Compound	Symmetry	System	Theory	Remark	²⁹Si a_iso [MHz]	Axial component b of the ²⁹Si hyperfine tensor (A∥ = a + 2b) [MHz]
4H-SiC	P63mc	Al on Si's site next to Al on Si's site, 4H polytype, charge -1, spin 1/2, on the hexagonal site of Si and the hexagonal site of Si, about Cs symmetry, nucleus: Si with 4 C at 1.87 to 1.90 Å, 4.77 Å from the atom with the most spin, mean of 2 alike	PBEsol on HSE06 geometries	rough, as it's sensitive to the k-mesh; the isotropic part lacks core polarization	8.28	-2.47
Si	-	Rh_i defect, charge +1, spin 1, about Td symmetry, nucleus: Si with 4 Si at 2.36 Å, 6.08 Å from the atom with the most spin, mean of 24 alike	r2SCAN on HSE06 geometries	the isotropic part lacks core polarization	-0.89	-0.55